Crystal	Symmetry	Method	Result
TlAs4O6Br	P6/mmm	r2SCAN + spin-orbit coupling	VB spin splitting 0.00 meV; valence-band spin-splitting strength αv 0.00 eV Å; energy separation of the spin-split conduction bands 0.00 meV; SOC-induced spin-splitting parameter α (conduction band) 0.00 eV Å
cubic CoCu7	Fm-3m, no. 225	r2SCAN	optical dielectric constant (real part, 633 nm) -16; dielectric loss factor ε″ at 633 nm wavelength 13
Ta2Nb	P-3m1	r2SCAN	Ta 5d orbital occupancy per atom 4.0; occupied Ta 5d band center relative to the Fermi level -1.71 eV; Nb 4d orbital occupancy per atom 4.4; occupied Nb 4d band center relative to the Fermi level -1.66 eV
orthorhombic AgSnSr	Pnma, no. 62	r2SCAN	average Sr Bader charge 1.37 e; average Ag Bader charge -0.68 e; average Sn Bader charge -0.69 e
tetragonal La2MoO5	P4/m, no. 83	r2SCAN+U	hole effective mass along the c axis 1.4 m0
cubic C6FeFr2N6Zn	Fm-3m, no. 225	r2SCAN	N 2p orbital occupancy per atom 3.8; occupied N 2p band center relative to the valence band maximum -3.74 eV
Ba3Pt2	R-3m	r2SCAN+rVV10	resistivity–mean free path product along the worst axis 40.7 ×10⁻¹⁶ Ω m²
rhombohedral BiGd3O14Pb4	R-3m, no. 166	r2SCAN	electron band mass 0.57 m0
tetragonal Na4Se5U	I4/m, no. 87	r2SCAN+rVV10 shifted to the HSE06 gap	computed energy difference ΔE (absorption onset minus band gap) 0.11 eV; E_onset (direct absorption, α = 10/μm) 1.83 eV; direct-transition absorption coefficient α(589 nm) 37 per μm; ideal solar cell efficiency for a 0.5 μm thick absorber with direct absorption only 27.0 %
rhombohedral Ca3NaO6Os	R-3c, no. 167	r2SCAN	total magnetic moment per atom 0.00 μB/atom
triclinic CuEu2O14S2Te2	P-1, no. 2	HSE06	computed VBM–CBM gap 1.85 eV
monoclinic K2PaScSe4	P2/m, no. 10	r2SCAN+rVV10	density of states at the Fermi level with spin-orbit coupling 0.44 per eV per atom
monoclinic ErP2RbSe7	C2, no. 5	r2SCAN+rVV10	P–Se nearest-neighbor distance 2.18 Å; Er–Se nearest-neighbor distance 2.80 Å; Rb–Se nearest-neighbor distance 3.47 Å
CaPt3O4	Pm-3n	r2SCAN	optical dielectric constant (real part, 633 nm) 3.6; dielectric loss factor ε″ at 633 nm wavelength 11
orthorhombic Ga6YZn6	Immm, no. 71	r2SCAN	bare plasma frequency ωpl 5.57 eV; rms Fermi velocity ⟨v_F²⟩^(1/2) 8.73 ×10⁵ m/s; bulk resistivity × electron mean free path 14.9 ×10⁻¹⁶ Ω m²; lowest Drude plasma frequency 5.24 eV; maximum plasma energy ħω_p 6.13 eV; product of bulk resistivity and mean free path (ρ0λ) along the optimal axis 12.5 ×10⁻¹⁶ Ω m²
hexagonal Al2FeHf6	P-62m, no. 189	r2SCAN	11 component of the elastic stiffness tensor in Voigt notation 201 GPa; 12 component of the elastic stiffness tensor in Voigt notation 88.9 GPa; 13 component of the elastic stiffness tensor in Voigt notation 72.5 GPa; 33 component of the elastic stiffness tensor in Voigt notation 186 GPa; 44 component of the elastic stiffness tensor in Voigt notation 76.6 GPa